Compound & Space group & Case & Method & Remark & Result \\
\hline
amorphous Ga-Zn oxide (Ga:Zn = 1:1) & - & O atom (neighbours Ga at 1.88 Å (which has 3 O), Ga at 1.92 Å (5 O), Zn at 1.99 Å (4 O); 1.79 Å from the defect) at an O vacancy holding one H (charge -1; as H on metal; the missing O was bonded to 2 Ga and 2 Zn; nearest metals Ga at 1.3 Å, Zn at 1.8 Å, Zn at 2.1 Å, Zn at 3.2 Å and Zn at 3.4 Å) & r2SCAN ΔSCF & not checked against measurements; a learned potential made the glass; metals trap two of the electrons, and in HSE06 such forms are almost never as stable as charge +1; without the cell's charged background, about 0.2 eV higher per unit of positive charge & O 1s binding energy relative to the average for oxygen in the defect-free film -1.19 eV \\
the aqueous cleavage of the B-N bond of B(OH)2-NHBH2 (a cluster model of boron nitride) by water & - & 3 further explicit waters, in pure water, associative path & DLPNO-CCSD(T)/CBS//B3LYP-D4 plus ωB97M-V/SMD solvation & this method missed its lab check; the change with temperature is unreliable; a lower path may exist & base-10 logarithm of the per-bond Eyring rate (s⁻¹) in neat water at 80 °C -5.3; base-10 logarithm of the per-bond Eyring rate (s⁻¹) in neat water at 160 °C -3.4 \\
the gas-phase dissociative ionization e⁻ + IrClBr → IrBr + Cl⁺ + 2 e⁻ & - & - & PBE0-D3(BJ)//ωB97X-D3(BJ) & not checked against measurements & reaction threshold energy from thermochemistry at 0 K 16.96 eV \\
MoSi2 & I4/mmm & free-standing 0.78 nm thick (001) film, 6 atomic layers, both faces Si-terminated and cut 1.29 Å above the next Mo layer, with 9.7 O atoms/nm² adsorbed in an ordered layer on the top face, 300 K, current along [010] & r²SCAN & not checked against measurements; partly reconstructed from the ideal cut; for the clean film: very sensitive to the Fermi level & ballistic conductance normalised by that of the bare film for the same transport direction 0.888 \\
gas-phase reaction Al(C2H5)Cl2 → AlHCl2 + C2H4 & - & - & rev-vdW-DF2//PBE0-D3(BJ) & the same calculation in ωB97M-V missed its lab check on main-group barriers & activation enthalpy at 298 K (one step) 135.9 kJ mol⁻¹ \\
non-crystalline Ga-Zn oxide of metal composition Ga:Zn = 2:1 & - & O atom (bonded to 2 Ga and 1 Zn at 1.87 to 2.08 Å) (the higher in coupling of 2 such), pristine, quenched model 1 & r²SCAN & such values missed their lab check; a learned potential made the glass & ¹⁷O C_Q 5.51 MHz; EFG tensor asymmetry 0.48 \\
surface dissociation step CH3NH* + * → CH2NH* + H* on Hf/N-terminated HfN(100) & - & - & rev-vdW-DF2 & this method missed its lab check; the program warned about an electronic state & forward activation barrier from the adsorbed reactant 0.84 eV \\
gas-phase dissociative electron attachment e⁻ + Mo(EtCp)(CO) → Mo(EtCp)⁻ + CO & - & - & ωB97M-V//ωB97X-D3(BJ) & not checked against measurements & reaction threshold energy from thermochemistry at 0 K 1.20 eV \\
O-bound H⁺ at the 180° (10-10) DW in wz-ZnO & - & IDB* zigzag inversion boundary, net charge +1 on the defect, defect density on the wall 1 per 101 Å², wall moving as a whole flat front & LDA on r2SCAN+rVV10 geometries & not checked against measurements & Eb of the pristine domain wall (same wall area) 1.590 eV \\
2×1 reconstruction of the clean Si(001) surface & - & reaction AsH3(g) → AsH2* + H* (dissociative adsorption) at facing atoms of two dimer rows (bare Si and bare Si), 2.36 nm² simulation cell & HSE06-D3(BJ)//r2SCAN+rVV10 & not checked against measurements & energy of adsorption before reaction, with negative values for bound states -1.20 eV \\
Ru & P63/mmc, hexagonal & free-standing (10-10) slab, 2.35 nm thick,, conduction along [1-210] at 300 K, 20 layers of atoms, each face ending in Ru and cut 0.78 Å above the layer beneath & RPBE on rescaled r2SCAN geometries & not checked against measurements; functionals differ widely on its moments & ballistic conductance per unit width 36.8 G₀/nm; ballistic electrical conductance divided by cross-section area 1.20 ×10¹⁵ S/m²; ballistic conductance per area normalized to the bulk value 0.839; conductivity relative to bulk at the same constant relaxation time 0.659; ballistic conductance fraction max(G↑, G↓)/(G↑ + G↓) 50 % \\
gas-phase reaction Ti(iPr)4 → TiH(iPr)3 + propene & - & - & ωB97M(2)//PBE0-D3(BJ) & not checked against measurements & 298 K reaction enthalpy 118.7 kJ mol⁻¹ \\
anatase TiO2 with 1 Ti replaced by Zr in a supercell of 8 formula units & - & (101) film at -2% biaxial strain, space group Cm, the ideal anatase cell's axes & GGA-PBEsol & not checked against measurements; the cell is polar, so this may be a frozen ferroelectric's response; includes local shifts around the defects & ionic polarisation using formal charges 2.0 μC/cm² \\
gas-phase Ru(CO)3(PH3) fragmentation yielding Ru(CO)2(PH3) and CO & - & - & PBE0-D3(BJ)//ωB97X-D3(BJ) & not checked against measurements & bond dissociation energy D_0 1.95 eV \\
SiH3SiH2* decomposition to SiH3* + SiH2* on an Si-terminated MnP-type RhSi(011) slab with axes labelled so that b < a < c & - & - & harmonic transition-state theory on optB88-vdW//rev-vdW-DF2 & the same calculation in rev-vdW-DF2 missed its lab check on barriers; the saddle has no imaginary mode on a rigid slab; the saddle is mainly another motion than the bond's breaking & log₁₀(k_−1/s⁻¹), reverse step, per site with θ = 1 for each reacting adsorbate, T = 300 °C 4.1 \\
gaseous As(OEt)3 & - & name: triethoxyarsine & PBE0-D3(BJ)//ωB97X-D3(BJ) & not checked against measurements & vertical ionization potential 9.12 eV; ionization energy (adiabatic) 8.52 eV \\